First-principles data

r2SCAN + dilute-defect thermodynamics run on Al2Ti (Cmmm), Al vacancy, the 2d Al site, with the a axis shorter than b (remark: not checked against measurements) finished: effective defect formation energy in the stoichiometric compound at low temperature = 1.79 eV
PBEsol + dilute-defect thermodynamics run on cubic scandium trialuminide (Al3Sc) (Pm-3m), aluminum antisite on the scandium site (remark: not checked against measurements) finished: effective defect formation energy in the stoichiometric compound at low temperature = 1.68 eV
PBEsol + dilute-defect thermodynamics run on orthorhombic palladium monosilicide (PdSi) (Pnma), native palladium interstitial (remark: not checked against measurements) finished: effective defect formation energy in the stoichiometric compound at low temperature = 2.15 eV
r2SCAN + dilute-defect thermodynamics run on tetragonal tungsten disilicide (WSi2) (I4/mmm), silicon antisite on the tungsten site (remark: not checked against measurements) finished: effective defect formation energy in the stoichiometric compound at low temperature = 4.23 eV
r2SCAN + dilute-defect thermodynamics run on TiSi2 (Cmcm), Ti on Si's site, the 4c Si site whose nearest neighbor is Si at 2.51 Å (remark: not checked against measurements) finished: effective defect formation energy in the stoichiometric compound at low temperature = 3.16 eV
r2SCAN + dilute-defect thermodynamics run on Ni5Al3 (Cmmm), Al vacancy, the 2b Al site, with the a axis shorter than b (remark: not checked against measurements) finished: effective defect formation energy in the stoichiometric compound at low temperature = 1.56 eV
RPBE + dilute-defect thermodynamics run on cubic ruthenium monosilicide (RuSi) (Pm-3m), silicon antisite on the ruthenium site (remark: not checked against measurements) finished: effective defect formation energy in the stoichiometric compound at low temperature = 2.67 eV
PBEsol + dilute-defect thermodynamics run on NiSi2 (Fm-3m), interstitial Si, having pushed one Ni off its site (remark: not checked against measurements; the real crystal may never be dilute in its defects) finished: effective defect formation energy in the stoichiometric compound at low temperature = 3.77 eV
r2SCAN + dilute-defect thermodynamics run on tetragonal molybdenum disilicide (MoSi2) (I4/mmm), molybdenum antisite on the silicon site (remark: not checked against measurements; it's magnetic in only some functionals) finished: effective defect formation energy in the stoichiometric compound at low temperature = 5.17 eV
RPBE + dilute-defect thermodynamics run on rhombohedral calcium disilicide (CaSi2) (R-3m), native silicon interstitial (remark: not checked against measurements) finished: effective defect formation energy in the stoichiometric compound at low temperature = 2.09 eV
RPBE + dilute-defect thermodynamics run on cubic Al-Lu compound Al2Lu (Fd-3m), vacancy on the lutetium sublattice (remark: not checked against measurements) finished: effective defect formation energy in the stoichiometric compound at low temperature = 1.70 eV
RPBE + dilute-defect thermodynamics run on cubic rhodium silicide (RhSi) (P2_13), silicon antisite on the rhodium site (remark: not checked against measurements; may not be converged with the cell's size) finished: effective defect formation energy in the stoichiometric compound at low temperature = 3.05 eV
RPBE + dilute-defect thermodynamics run on tetragonal niobium trialuminide (Al3Nb) (I4/mmm), vacancy on the aluminum sublattice, Al site, Wyckoff position 4d, Al3Ti-type (D0_22) (remark: not checked against measurements) finished: effective defect formation energy in the stoichiometric compound at low temperature = 2.06 eV
PBEsol + dilute-defect thermodynamics run on cubic Al-Lu compound Al3Lu (Pm-3m), native lutetium interstitial, forcing a single Al atom off its regular site (remark: not checked against measurements) finished: effective defect formation energy in the stoichiometric compound at low temperature = 3.90 eV
RPBE + dilute-defect thermodynamics run on monoclinic Cu-Al compound CuAl (C2/m), vacancy on the copper sublattice, Cu (2a) site, unit cell with β = 125° (remark: not checked against measurements) finished: effective defect formation energy in the stoichiometric compound at low temperature = 0.63 eV
PBEsol + dilute-defect thermodynamics run on orthorhombic scandium monosilicide (ScSi) (Cmcm), vacancy on the scandium sublattice (remark: not checked against measurements) finished: effective defect formation energy in the stoichiometric compound at low temperature = 2.26 eV
r2SCAN + dilute-defect thermodynamics run on tetragonal titanium trialuminide (Al3Ti) (I4/mmm), native aluminum interstitial, TiAl3 prototype, Pearson symbol tI8 (remark: not checked against measurements; a host atom left its site as it relaxed) finished: effective defect formation energy in the stoichiometric compound at low temperature = 2.32 eV
PBEsol + dilute-defect thermodynamics run on orthorhombic dinickel silicide (Ni2Si) (Pnma), vacancy on the nickel sublattice, Ni 4c site with nearest-neighbor Si at 2.32 Å (remark: not checked against measurements) finished: effective defect formation energy in the stoichiometric compound at low temperature = 1.00 eV
r2SCAN + dilute-defect thermodynamics run on Zr4Al3 (P6/mmm), Zr on Al's site (remark: not checked against measurements) finished: effective defect formation energy in the stoichiometric compound at low temperature = 1.56 eV
RPBE + dilute-defect thermodynamics run on trigonal Ni-Al compound Ni2Al3 (P-3m1), native nickel interstitial (remark: not checked against measurements) finished: effective defect formation energy in the stoichiometric compound at low temperature = 0.56 eV
r2SCAN + dilute-defect thermodynamics run on Al2La (Fd-3m), interstitial La, having pushed one Al off its site (remark: not checked against measurements) finished: effective defect formation energy in the stoichiometric compound at low temperature = 4.53 eV
r2SCAN + dilute-defect thermodynamics run on tetragonal diplatinum silicide (Pt2Si) (I4/mmm), vacancy on the silicon sublattice (remark: not checked against measurements) finished: effective defect formation energy in the stoichiometric compound at low temperature = 1.13 eV
PBEsol + dilute-defect thermodynamics run on orthorhombic nickel monosilicide (NiSi) (Pnma), native silicon interstitial, forcing a single Ni atom off its regular site (remark: not checked against measurements) finished: effective defect formation energy in the stoichiometric compound at low temperature = 3.03 eV
PBEsol + dilute-defect thermodynamics run on orthorhombic titanium monosilicide (TiSi) (Pnma), native titanium interstitial, forcing a single Si atom off its regular site (remark: not checked against measurements; it's magnetic in only some functionals) finished: effective defect formation energy in the stoichiometric compound at low temperature = 5.82 eV